[SCAN+rVV10] Ga₉Ag₃Au₁₀In₂La₆ [C2], closely spaced dopants (remark: doubtful: it includes the strain energy of another functional's geometry): pairwise interaction energy ΔE_int (positive = repulsive) = 0.117 eV
[DFT-LDA] SnCl₂ [C2/m], neutral interstitial Sn, supercell size: 27 atoms, chemical potential limit: Cl-rich (remark: doubtful: it includes the strain energy of another functional's geometry): formation energy = 4.11 eV